DFT results

SrHg2Sb in Cmcm, #63 was studied in phonons alone in PBEsol, at 300 K, where its electronic mean free path ℓ at T = 300 K equals 6.2 nm. GeNF in P2_13, #198 was studied in r²SCAN, where its net magnetization equals 0.00 μB per atom. Within DD-RSH-CAM with spin-orbit coupling, Ag2SiP2 in I-42d, #122 is found to have a theoretical bandgap energy of 0.68 eV. RbLiSO4 in I-4, #82 was studied in HSE, where its theoretical min. direct gap equals 6.89 eV, its mass per unit volume equals 2.63 g cm⁻³ and its formation energy with respect to competing phases equals 28 meV atom⁻¹.